First-principles data

We ran LAK on r2SCAN geometries on a Zn atom (bonded to 4 O; 3.86 Å from the defect) at an O vacancy (charge +2; the missing O was bonded to 3 In and 1 Ga; nearest metals In at 2.4 Å, In at 2.6 Å, Ga at 2.7 Å, In at 3.0 Å and Zn at 3.6 Å) in amorphous InGaZnO4 of low density (4.75 g/cm³) (remark: such values missed their lab check; a learned potential made the glass; the structure isn't a minimum in HSE06; includes a lasting rearrangement of the glass) and found that its nuclear quadrupole coupling constant C_Q of ⁶⁷Zn is -22.8 MHz.